monoclinic CdCu2SeSnTe3 (space group Cm, #8), +1.5% uniaxial strain along [010] by r²SCAN -> longest Se bond length in the first coordination shell 2.690 angstrom, mean transverse strain ε_trans -0.459 %